Calculated properties

According to r2SCAN+U, BaFe2(P2O7)F2 (space group Pmmn) has a barium electric field gradient (V_zz) of 5.90 ×10²¹ V/m², an EFG asymmetry parameter η at the Ba site of 0.28, a size of the Ba NMR quadrupolar coupling C_Q of 33.7 MHz, a max. NQR freq. (Ba) of 17.1 MHz, an iron electric field gradient (V_zz) of 13.6 ×10²¹ V/m² and an EFG asymmetry parameter η at the Fe site of 0.66. According to DFT-r2SCAN, Y3AsS6 (space group Cmc2_1) has a ΔH_f of -1.8 eV/atom.